First-principles data

With r2SCAN+SOC, we obtain for Y2PdTe in R3m, #160 an electronic density of states near the Fermi level (within about 0.2 eV) of 0.362 states/eV per atom and a Fermi-surface average of vF of 3.423 10⁵ m/s.